Calculated properties

DFT-r2SCAN gives CaInIrO6 in P-31c a states at the Fermi level per eV per atom of its element (Ca 3d) of 0.035, a states at the Fermi level per eV per atom of its element (In 5s) of 0.015, a states at the Fermi level per eV per atom of its element (In 5p) of 0.035, a states at the Fermi level per eV per atom of its element (Ir 5d) of 1.09 and a states at the Fermi level per eV per atom of its element (O 2p) of 0.34.

DFT-r2SCAN predicts that tetragonal Hf2MnGa in P4/mmm has a states at the Fermi level per eV per atom of its element (Hf 5d) of 0.25, a states at the Fermi level per eV per atom of its element (Mn 3d) of 0.15, a states at the Fermi level per eV per atom of its element (Ga 4s) of 0.004 and a states at the Fermi level per eV per atom of its element (Ga 4p) of 0.040.